Simulation summary

AsGaIn$_{2}$P$_{2}$ in Imm2
functional: DFT-PBE
formation energy: -0.28 eV per atom

Mg3Sb2As2P2 in P-42m, 2 + 2 superlattice
functional: rVV10
formation energy: -0.11 eV per atom

AlGaSb2 in P3m1
functional: DFT-PBEsol
formation energy: -0.11 eV per atom

C$_{2}$SiTi in P6$_{3}$mc
functional: MS2
remark: doubtful: it includes the strain energy of another functional's geometry
formation energy: -0.06 eV per atom

CoNiY in Imma
functional: DFT-PBE
remark: doubtful: it includes the strain energy of another functional's geometry
formation energy: -0.27 eV per atom

Ga4SbAs3 in P3m1
functional: DFT-PBEsol
formation energy: -0.23 eV per atom

NbS$_{2}$Te$_{2}$W in P3m1
functional: PBE+D3(BJ)
formation energy: -0.61 eV per atom

CoGe$_{2}$Ni$_{2}$PdSi$_{2}$ in Pm, superlattice, 2/2 stacking
functional: DFT-PBEsol
formation energy: -0.49 eV per atom

ordered Mg$_{0.25}$Cd$_{0.25}$Zn$_{0.5}$S$_{0.75}$Te$_{0.25}$ in Pmm2, superlattice, 3/3 stacking
functional: DFT-PBE
formation energy: -0.78 eV per atom

ordered Na$_{0.5}$Li$_{0.5}$Ta$_{0.5}$Nb$_{0.5}$O$_{3}$ in R3, superlattice, 1/1 stacking
functional: DFT-PBE
formation energy: -2.59 eV per atom

GeSiW in P4/mmm, superlattice, 1/1 stacking
functional: DFT-PBEsol
formation energy: -0.21 eV per atom

ZnPbHg2S2Te2 in P3m1, 1 + 1 superlattice
functional: PET-MAD-S 1.6 (machine-learned potential)
formation energy: -0.33 eV per atom

YAlGe in Cmcm
functional: DFT-PBE
formation energy: -0.67 eV per atom

YBiSc2O6 in P-3m1, 1 + 1 superlattice
functional: DFT-PBEsol
remark: doubtful: it includes the strain energy of another functional's geometry
formation energy: -3.05 eV per atom

AsIn$_{3}$Sb$_{2}$ in P3m1
functional: PET-OMAD-S (machine-learned potential)
formation energy: -0.10 eV per atom

ordered Na$_{0.5}$Li$_{0.5}$BiTe$_{2}$ in I-4m2, superlattice, 1/1 stacking
functional: DFT-PBEsol
formation energy: -0.48 eV per atom